First-principles data

AM05 run on InSc [P4/mmm] finished: density of states within about 0.2 eV of the Fermi energy = 1.002 states/eV per atom, Fermi-surface average of vF = 2.940 10⁵ m/s
HSE12s+SOC run on AgCu5 [R32, #155] finished: density of states within about 0.2 eV of the Fermi energy = 0.234 states/eV per atom